2H-AlN, Si interstitial defect / DFT-HSE06 (remark: a lower state may be missing; the host's gap may be too narrow; this method missed its lab check) / (+2/0) CTL above the VBM: 3.75 eV / (+2/0) CTL below the CBM: 1.85 eV / acceptor ionization energy (0/−1): 3.96 eV / (0/−1) CTL below the CBM: 1.64 eV / (−1/−2) CTL above the VBM: 4.65 eV / (−1/−2) CTL below the CBM: 0.95 eV
aluminum-doped SiGe (F-43m) with a dopant concentration of 7.3×10²⁰ atoms/cm³ (3.12% of the germanium replaced), ordered alloy, neutral dopants in a periodic supercell, undoped r2SCAN lattice parameters, without SOC / LAK on r2SCAN geometries (remark: not checked against measurements) / free-hole-to-acceptor ratio p/N$_A$: 1
the reaction Ni(Me-amd)* → Ni* + Me-amd* on Al/Ni-terminated NiAl(110) precovered with 4.3 CN per nm², 0.94 nm² cell, Me-amd: N,N'-dimethylacetamidinate / r2SCAN+rVV10//rev-vdW-DF2 (remark: the same calculation in rev-vdW-DF2 missed its lab check on clean surfaces' barriers; the saddle has no imaginary mode on a rigid slab; the layer rearranges into a higher form than its reference, and a lower one may exist; the search may have missed a lower arrangement of the layer) / change in apparent activation energy relative to the clean surface, both measured from the gas phase: -0.63 eV
NH2 adsorbed on Al/Ir-terminated IrAl(110) / rev-vdW-DF2 / d$_{min}$(N–Al), adsorbate N to surface Al: 1.94 Å / d$_{min}$(N–Ir), adsorbate N to surface Ir: 2.19 Å / d(N–H) in the adsorbate: 1.02 Å
Ge(100)-2×1 saturated with one OH and one H per dimer (OH groups aligned on one side of the row), band of the Ge-O stretch of OH bonded to Ge (one mode per cell) at the reacting site before the step O-H* + MoO2Cl2 → O-MoO2Cl* + HCl, 1.3 nm² supercell / rev-vdW-DF2 / harmonic frequency ω: 610 1/cm
layered hexagonal (held flat) Al0.75Sc0.25N with Hf on 12.5% of the cation sites and compensating vacancies on 4.17% of the cation sites, stress-free, one quasi-random Al28Sc12Hf6N48 cell / DFT (LDA) (remark: not checked against measurements) / lattice constant a: 3.432 Å / lattice constant c: 4.290 Å
polar orthorhombic (Pca21) ZrO2 with La on 3.12% of the cation sites, Ga on 3.12% of the cation sites and compensating vacancies on 1.56% of the O sites, stress-free, one quasi-random Zr30LaGaO63 cell, single domain, axis 1 the long one and 3 along the polarization as counted from fluorite / DFT-r2SCAN (remark: not checked against measurements) / elastic constant C$_{11}$: 334 GPa / elastic constant C$_{22}$: 341 GPa / elastic constant C$_{33}$: 343 GPa / elastic constant C$_{23}$: 110 GPa / elastic constant C$_{13}$: 96 GPa / elastic constant C$_{12}$: 125 GPa
POF$_3$_ads on molybdenum (110) / detailed balance with unit sticking on RPBE//rev-vdW-DF2 (remark: the same calculation in rev-vdW-DF2 missed its lab check on binding energies) / log10 of the desorption rate constant in s⁻¹ at 200 °C: 9.2 / log10 of the desorption rate constant in s⁻¹ at 300 °C: 10.4 / log10 of the desorption rate constant in s⁻¹ at 400 °C: 11.3